Formula  Space group  Case  Method  Remark  Result  observed
HgSiO3  C2/m  at 6 GPa  HSE  -  calculated band gap 1.89 eV  -
CuAu-ordered In0.5Ga0.5Sb  -  +2% biaxial strain in the (001) plane  r²SCAN  -  energy relative to the unstrained cell 5.235 meV/atom; mean in-plane stress, positive in tension 1.271 GPa  -
ordered Hf0.8Zr0.2N  I4/mmm  +1% biaxial strain in the (001) plane  PET-MAD-S 1.6 (machine-learned potential)  -  energy relative to the unstrained cell 4.000 meV/atom; mean in-plane stress, positive in tension 5.324 GPa  -
baddeleyite TiO2  -  -  r²SCAN  doubtful: it includes the strain energy of another functional's geometry  formation energy -3.29 eV per atom  TiO2 (phase not stated): formation enthalpy -218 kcal/mol (291 K, crystalline)
Si2CGe  P3m1  -3.6% uniaxial strain along [0001]  GFN1-xTB (tight binding)  -  calculated band gap 0.00 eV  -
SiC4  R3m  +1% biaxial strain in the (0001) plane  GGA-PBE  -  strain normal to the (0001) plane -0.177 %  -
ordered Hg0.5Zn0.5S  R3m  on the lattice of HgZnSe2  LDA  -  lowest optical phonon at the zone centre (negative if imaginary) 44.96 cm⁻¹  -
Ni2Cu3  C2/m  +2.4% biaxial strain in the (001) plane, other dimensions held  r²SCAN  -  calculated band gap 0.00 eV  -
ordered PdGe0.5Si0.5  P4/mmm  at 8 GPa  BLYP  -  density of states within about 0.2 eV of the Fermi level 0.526 states/eV per atom; mean Fermi velocity 6.109 10⁵ m/s  -
Ge3Si3N8  C2  -  PBE+D3(BJ)  doubtful: it includes the strain energy of another functional's geometry  formation energy -0.67 eV per atom  -
LiHS  Pmc21  -3% uniaxial strain along [010], other dimensions held  HSE06@PBE  -  calculated band gap 4.56 eV  -
GaAl2  P-3m1  +3% uniaxial strain along [0001]  GGA-PBEsol  -  lowest optical phonon at the zone centre (negative if imaginary) 59.38 cm⁻¹  -